Computed values

a single In adatom at a B step (with a triangular microfacet) of Rh(111) by transition-state theory on PBEsol (remark: the same calculation in r2SCAN+rVV10 missed its lab check on barriers) -> k_terrace per path for hopping (T = 25 °C) 5.9e+10 s⁻¹
single adatom of Al at a step of type A (square microfacet) on Ir(111) by transition-state theory on PBEsol with r2SCAN+rVV10's prefactor (remark: the same calculation in r2SCAN+rVV10 missed its lab check on barriers) -> k_terrace per path for hopping (T = 25 °C) 4.4e+08 s⁻¹, k_terrace per path for hopping (T = 100 °C) 2.8e+09 s⁻¹, k_terrace per path for hopping (T = 250 °C) 2.4e+10 s⁻¹, k_terrace per path for hopping (T = 400 °C) 7.6e+10 s⁻¹
a single Ir adatom at an A step (with a square microfacet) of Ag(111) by transition-state theory on r2SCAN+rVV10 (remark: this method missed its lab check on barriers; the adatom is metastable, as it's lower once it enters or rearranges the surface) -> k_terrace per path for hopping (T = 25 °C) 4.3e+10 s⁻¹
single adatom of Mg at a step of type A (square microfacet) on Pd(111) by transition-state theory on r2SCAN+rVV10 with PBEsol's prefactor (remark: this method missed its lab check on barriers; the slab's magnetism may be an artefact; only a scale, as the barrier is under 3 kT) -> k_terrace per path for hopping (T = 100 °C) 2.6e+11 s⁻¹, k_terrace per path for hopping (T = 250 °C) 5.2e+11 s⁻¹, k_terrace per path for hopping (T = 400 °C) 7.6e+11 s⁻¹